First-principles data

## Ta guest atoms at the symmetric (11-23)[1-100] tilt boundary of hcp Ru, on Ru sites, solute coverage 1.21 atoms/nm²
r2SCAN + Landauer transport results
remark: this method missed its lab check on pure metals' clean boundaries; may not be converged
specific resistance added to the clean boundary's: 0.006 fΩ m²
specific resistance: 0.655 fΩ m²
mean electron reflection probability: 53.3 %
Landauer conductance per area: 0.8136 ×10¹⁵ S/m²

## Mn_Ru substitution at the Σ3 (112)[1-10] STGB in CsCl-type RuAl, solute coverage 1.15 atoms/nm²
r2SCAN + Landauer transport results
remark: this method missed its lab check on pure metals' clean boundaries; what a magnetic solute adds depends strongly on the functional; may not be converged
specific resistance added to the clean boundary's: 0.176 fΩ m²
specific resistance: 0.831 fΩ m²
mean electron reflection probability: 53.1 %
Landauer conductance per area: 0.6390 ×10¹⁵ S/m²

## interstitial F at the Σ5 (210)[001] symmetric tilt grain boundary in CsCl-type NiAl, 5.45 solute atoms per nm²
LAK + Landauer transport results
remark: the same calculation in r2SCAN missed its lab check on pure metals' clean boundaries; the solute changed the boundary's structure; may not be converged
specific resistance added to the clean boundary's: 0.961 fΩ m²
specific resistance: 1.81 fΩ m²
mean electron reflection probability: 64.8 %
Landauer conductance per area: 0.3574 ×10¹⁵ S/m²

## S at the Σ5 (310)[001] symmetric tilt grain boundary in fcc Cu, on Cu sites, solute coverage 2.47 atoms/nm²
PBEsol + Landauer transport results
remark: the same calculation in r2SCAN missed its lab check on pure metals' clean boundaries
specific resistance added to the clean boundary's: 0.279 fΩ m²
specific resistance: 0.431 fΩ m²
mean electron reflection probability: 33.1 %
Landauer conductance per area: 0.7672 ×10¹⁵ S/m²

## symmetric [1-10] tilt grain boundary on the (112) plane of C11b MoSi2 containing S in place of Mo, solute coverage 1.22 atoms/nm²
LAK + Landauer transport results
remark: the same calculation in r2SCAN missed its lab check on pure metals' clean boundaries; may not be converged; sensitive to the cell, as the crystal has few channels
specific resistance added to the clean boundary's: 8.3 fΩ m²
specific resistance: 24.7 fΩ m²
mean electron reflection probability: 74.1 %
Landauer conductance per area: 0.03005 ×10¹⁵ S/m²

## C at the Σ5 (210)[001] symmetric tilt grain boundary in fcc Ir, interstitial, 1.21 solute atoms/nm²
PBEsol + Landauer transport results
remark: the same calculation in r2SCAN missed its lab check on pure metals' clean boundaries; may not be converged
specific resistance added to the clean boundary's: 0.006 fΩ m²
specific resistance: 0.454 fΩ m²
mean electron reflection probability: 48.4 %
Landauer conductance per area: 1.066 ×10¹⁵ S/m²

## interstitial O at the asymmetric 40.5° grain boundary (5 -14 3)/(-5 -13 6) (Σ23) in bcc Mo, site ranked 45 of 86 from the most stable by a learned potential, 0.66 solute atoms per nm²
LAK + Landauer transport results
remark: the same calculation in r2SCAN missed its lab check on pure metals' clean boundaries
specific resistance added to the clean boundary's: 0.039 fΩ m²
specific resistance: 1.01 fΩ m²
mean electron reflection probability (incident from the (5 -14 3) grain): 54.7 %
mean electron reflection probability (incident from the (-5 -13 6) grain): 53.9 %
Landauer conductance per area: 0.5356 ×10¹⁵ S/m²

## N at the asymmetric 31° grain boundary (-5 -3 4)/(-3 2 1) in θ-CuAl2, lowest-energy decoration found, 3.63 solute atoms per nm²
r2SCAN + Landauer transport results
remark: this method missed its lab check on pure metals' clean boundaries; the solute changed the boundary's structure
specific resistance added to the clean boundary's: 0.275 fΩ m²
specific resistance: 1.27 fΩ m²
mean electron reflection probability (incident from the (-5 -3 4) grain): 55.4 %
mean electron reflection probability (incident from the (-3 2 1) grain): 54.0 %
Landauer conductance per area: 0.4292 ×10¹⁵ S/m²

## Ni replacing Ti at the (011) twin boundary of C54-type TiSi2, 3.53 solute atoms per nm², axes named a < b < c
r2SCAN + Landauer transport results
remark: this method missed its lab check on pure metals' clean boundaries; may not be converged
specific resistance added to the clean boundary's: 1.47 fΩ m²
specific resistance: 2.30 fΩ m²
mean electron reflection probability: 58.4 %
Landauer conductance per area: 0.2542 ×10¹⁵ S/m²

## C incorporated interstitially at a (111) twin boundary (TB) in MnP-type NiSi, solute coverage 2.63 atoms/nm²
PBEsol + Landauer transport results
remark: the same calculation in r2SCAN missed its lab check on pure metals' clean boundaries; the functionals differ widely on the added resistance; may not be converged
specific resistance added to the clean boundary's: -0.040 fΩ m²
specific resistance: 1.43 fΩ m²
mean electron reflection probability: 47.0 %
Landauer conductance per area: 0.3293 ×10¹⁵ S/m²

## Σ5 (310)[001] symmetric tilt grain boundary in L1_2-type Al3Sc doped with interstitial boron, solute coverage 1.89 atoms/nm²
PBEsol + Landauer transport results
remark: the same calculation in r2SCAN missed its lab check on pure metals' clean boundaries; may not be converged
specific resistance added to the clean boundary's: 0.22 fΩ m²
specific resistance: 1.98 fΩ m²
mean electron reflection probability: 53.5 %
Landauer conductance per area: 0.2701 ×10¹⁵ S/m²